When LiNbIrAl in P4_222, #93 is calculated with optPBE-vdW, the formation energy is -0.3 eV/atom.